## clean AlN(10-10) slab, surface Al atom (bonded to 3 N, and to N of the adsorbate; 0.1 Å above the adsorbate-free surface's top heavy atom) beside intact adsorbed SiH3(NMe2), coverage 1.08 per nm²
r2SCAN on r2SCAN+rVV10 geometries results
remark: at best metastable, as a reacted form is lower
initial-state Bader charge of Al (no core hole): 2.39 e
net Bader charge of the core-ionized aluminum atom, core-hole charge included: 2.60 e